First-principles data

| formula | symmetry | case | functional | remark | result |
|---|---|---|---|---|---|
| α-quartz SiO2 | P3221 | Sn on Si's site next to a vacancy of O, charge -1, spin 1/2, about C1 symmetry, nucleus: O with 2 Si at 1.61 to 1.63 Å, 3.76 Å from the atom with the most spin | PBEsol on HSE06 geometries | - | isotropic ¹⁷O hyperfine coupling a -54.5 MHz; axial ¹⁷O hyperfine coupling b (A∥ = a + 2b) -8.66 MHz; quadrupole coupling eQVzz/h of ¹⁷O -4.49 MHz; net spin on the atom (in its Voronoi cell) 0.059 electrons |
| alpha-Al2O3 | #167 | Ge-on-Al substitution, charge 0, spin 1/2, about C3 symmetry, nucleus: O with 3 Al at 1.85 to 1.97 Å and 1 Ge at 2.12 Å, 2.12 Å from the atom with the most spin, mean of 3 alike | r²SCAN on HSE06 geometries | this charge is never the stable one; in a test radical the isotropic part was over 25% off the all-electron value | isotropic ¹⁷O hyperfine coupling a -55.8 MHz; axial ¹⁷O hyperfine coupling b (A∥ = a + 2b) -10.0 MHz |
| monoclinic HfO2 | #14 | Si-on-Hf substitution adjacent to interstitial O, charge +1, spin 1/2, about C1 symmetry, nucleus: O with 4 Hf at 2.12 to 2.24 Å, 3.58 Å from the atom with the most spin | DFT-HSE06 | - | isotropic ¹⁷O hyperfine coupling a -4.79 MHz; axial ¹⁷O hyperfine coupling b (A∥ = a + 2b) -3.17 MHz; quadrupole coupling eQVzz/h of ¹⁷O -0.74 MHz; field-gradient asymmetry η 0.60; net spin on the atom (in its Voronoi cell) 0.017 electrons; net s spin on the atom (in its PAW sphere) 0.001 electrons |
| bixbyite In2O3 | - | Ni-on-In substitution, charge -1, spin 1, on the In site with 6 O at a mean 2.18 Å, about S6 symmetry, nucleus: O with 4 In at 2.13 to 2.23 Å, 4.55 Å from the atom with the most spin, mean of 6 alike | r²SCAN on HSE06 geometries | in a test radical the isotropic part was over 25% off the all-electron value | isotropic ¹⁷O hyperfine coupling a -0.69 MHz; axial ¹⁷O hyperfine coupling b (A∥ = a + 2b) -0.24 MHz |
| monoclinic InGaZnO4 | #10 | Au-on-Ga substitution, Ga and Zn ordered in rows, charge +1, spin 1/2, about Cs symmetry, nucleus: O with 1 Ga at 1.85 Å, 1 Au at 1.99 Å and 1 Zn at 2.04 Å, 3.42 Å from the atom with the most spin, mean of 2 alike | DD-PBE0 on HSE06 geometries | - | isotropic ¹⁷O hyperfine coupling a -3.00 MHz; axial ¹⁷O hyperfine coupling b (A∥ = a + 2b) -9.70 MHz; net spin on the atom (in its Voronoi cell) 0.051 electrons |
| anatase TiO2 | #141 | Al-on-Ti substitution, charge 0, spin 1/2, about Cs symmetry, nucleus: O with 1 Al at 1.94 Å and 2 Ti at 2.07 to 2.28 Å, with the most spin | DD-PBE0 on HSE06 geometries | a lower, rearranged state exists | isotropic ¹⁷O hyperfine coupling a -42.9 MHz; axial ¹⁷O hyperfine coupling b (A∥ = a + 2b) -124 MHz; quadrupole coupling eQVzz/h of ¹⁷O -13.6 MHz; net spin on the atom (in its Voronoi cell) 0.838 electrons |
| sinoite (Si2N2O) | - | C-on-N substitution adjacent to a C-on-N substitution, charge +1, spin 1/2, about C1 symmetry, nucleus: O with 2 Si at 1.61 to 1.63 Å, 2.82 Å from the atom with the most spin | DFT-HSE06 | this charge is never the stable one | isotropic ¹⁷O hyperfine coupling a -1.72 MHz; axial ¹⁷O hyperfine coupling b (A∥ = a + 2b) -4.19 MHz; quadrupole coupling eQVzz/h of ¹⁷O -5.08 MHz; field-gradient asymmetry η 0.08; net spin on the atom (in its Voronoi cell) 0.022 electrons; net p spin on the atom (in its PAW sphere) 0.019 electrons |
| monoclinic ZrO2 | - | Zr vacancy, charge -3, spin 1/2, about C1 symmetry, nucleus: O with 4 Zr at 2.18 to 2.30 Å and 1 O at 2.20 Å, 2.2 Å from the atom with the most spin | DFT-HSE06 | this charge is never the stable one | isotropic ¹⁷O hyperfine coupling a -57.7 MHz; axial ¹⁷O hyperfine coupling b (A∥ = a + 2b) -33.6 MHz; quadrupole coupling eQVzz/h of ¹⁷O -2.93 MHz; field-gradient asymmetry η 0.13; net spin on the atom (in its Voronoi cell) 0.200 electrons; net s spin on the atom (in its PAW sphere) 0.008 electrons |
| hafnon (HfSiO4) | - | Hf vacancy, charge +1, spin 1/2, about C1 symmetry, nucleus: O with 1 Si at 1.60 Å and 2 Hf at 2.14 to 2.29 Å, 2.76 Å from the atom with the most spin | DD-PBE0 on HSE06 geometries | the state is in doubt | isotropic ¹⁷O hyperfine coupling a -1.77 MHz; axial ¹⁷O hyperfine coupling b (A∥ = a + 2b) -4.47 MHz; quadrupole coupling eQVzz/h of ¹⁷O -2.90 MHz; net spin on the atom (in its Voronoi cell) 0.022 electrons |
| ZnO | - | Ni-on-Zn substitution, charge +1, spin 3/2, about C3v symmetry, nucleus: O with 4 Zn at 1.95 to 1.98 Å, 4.96 Å from the atom with the most spin, mean of 6 alike | DD-PBE0 on HSE06 geometries | - | isotropic ¹⁷O hyperfine coupling a -0.44 MHz; axial ¹⁷O hyperfine coupling b (A∥ = a + 2b) -0.36 MHz; quadrupole coupling eQVzz/h of ¹⁷O -0.44 MHz; net spin on the atom (in its Voronoi cell) 0.005 electrons |
| HfZrO4 | Pc | C on O's site next to a vacancy of O, polar orthorhombic phase, Hf and Zr in alternate (001) planes, charge -1, spin 1/2, on the O site with 1 Hf and 2 Zr at a mean 2.11 Å and the O site with 2 Hf and 2 Zr at a mean 2.19 Å, about C1 symmetry, nucleus: O with 2 Zr at 2.06 to 2.13 Å and 1 Hf at 2.14 Å, 2.13 Å from the atom with the most spin | DD-PBE0 on HSE06 geometries | this charge is never the stable one | isotropic ¹⁷O hyperfine coupling a -6.32 MHz; axial ¹⁷O hyperfine coupling b (A∥ = a + 2b) -2.82 MHz; quadrupole coupling eQVzz/h of ¹⁷O 1.16 MHz; net spin on the atom (in its Voronoi cell) 0.042 electrons |
| tetragonal ZrSiO4 | #141 | O vacancy, charge -1, spin 1/2, about Cs symmetry, nucleus: O with 1 Si at 1.63 Å and 2 Zr at 2.14 to 2.26 Å, 3.98 Å from the atom with the most spin, mean of 2 alike | DD-PBE0 on HSE06 geometries | - | isotropic ¹⁷O hyperfine coupling a -5.54 MHz; axial ¹⁷O hyperfine coupling b (A∥ = a + 2b) -0.70 MHz; net spin on the atom (in its Voronoi cell) 0.011 electrons |